Crystal, Symmetry, Case, Method, Theoretical band gap [eV]
Hf2ZrMoC4, Pmmm, -, HISS, 0.00
AgSnBi, F-43m, -, TM, 0.00
hexagonal BaNi3Li2, P6/mmm, -, HSE12s, 0.00
Ca2HgCuP2, P-6m2, -, HSE06, 0.00
SrGeV2O8, C2/m, -, LDA, 2.92
orthorhombic Ca4MgTe4S, Immm, -, HSE06, 2.46
orthorhombic MnAlF5, Immm, "+2.4% biaxial strain in the (100) plane, other dimensions held", LDA, 2.21
orthorhombic TiGeO4, Cmmm, +1.5% uniaxial strain along [001], r2SCAN, 1.64
monoclinic K2ThSnS4, P2/m, on the lattice of Tl2ThSnS4, HSE06, 1.93
hexagonal CaAuSi, P-6m2, on the lattice of SrAuSi, optPBE-vdW, 0.00
monoclinic VCl2, C2/m, +4.5% shear strain between [010] and [001], HSE06+D3(BJ), 4.07
monoclinic P2Te2O7, C2/m, -, DD-r²SCANH+SOC, 3.49